DFT results

r2SCAN gives a substitutional Si impurity at the Ge site in Hf3GeO8 [I-42m, No. 121] (1-in-4 replacement) an a of 4.972 Å, a lattice parameter c of 10.43 Å, an average distance from the dopant site to its 4 nearest neighbors of 1.668 Å and a volume change per atom of -0.560 %.
r2SCAN predicts that a substitutional In impurity at the Cd site in ordered Cd0.2Zn0.8Te [Cm, No. 8] (1-in-5 replacement) has an a of 14.59 Å, a unit-cell parameter b of 4.377 Å, a lattice parameter c of 10.79 Å, an average distance from the dopant site to its 4 nearest neighbors of 2.927 Å and a volume change per atom of 0.780 %.